intermetallic TiCoIrSn (I4̄m2) by DFT (PBEsol) → E_f -0.5 eV/atom
barium strontium gold phosphide BaSrAuP (F4̄3m) by HSE06 hybrid DFT → E_f -0.9 eV/atom
ordered NbSe₀.₇₅S₀.₂₅ (P6̄m2) by PET-OMAD-S (machine-learned potential) → E_f -0.8 eV/atom
FrMnBr3 (P63/mmc) by HSE06 hybrid DFT (remark: not the ground state) → E_f -1.6 eV/atom
intermetallic AgCu₂Pt (I4̄m2) by HSE06 hybrid DFT (remark: doubtful: it includes the strain energy of another functional's geometry) → E_f 0.0 eV/atom
potassium gold hydride KAuH₂ (R3̄m) by r2SCAN meta-GGA → E_f -0.3 eV/atom
LaScSb (I4/mmm) by HSE06 hybrid DFT (remark: doubtful: it includes the strain energy of another functional's geometry) → E_f -1.0 eV/atom
Cs3AuO (Pm-3m) by BLYP+D3(BJ) → E_f -1.0 eV/atom
GeSb₄STe₆ (P3̄m1) by r²SCAN+rVV10 → E_f -0.1 eV/atom
intermetallic TaW₃Ru₂ (Cmmm) by DFT-LDA (remark: doubtful: it includes the strain energy of another functional's geometry) → E_f 0.1 eV/atom
Mo2BP (P63/mmc) by DFT (PBEsol) → E_f -0.5 eV/atom
CdGeTeO₆ (P312) by r²SCAN+D3(BJ) (remark: doubtful: it includes the strain energy of another functional's geometry) → E_f -1.5 eV/atom
silver zinc lead telluride Ag₂ZnPbTe₄ (I4̄2m) by MS-PBEl → E_f -0.2 eV/atom
silver zinc tin telluride Ag₂ZnSnTe₄ (I4̄) by WC (remark: doubtful: it includes the strain energy of another functional's geometry) → E_f -0.2 eV/atom
tungsten hafnium tantalum carbide WHfTaC₃ (Imm2) by r²SCAN+SOC → E_f -0.6 eV/atom
cesium silver niobium selenide Cs₂AgNbSe₄ (Fddd) by rev-vdW-DF2 → E_f -1.0 eV/atom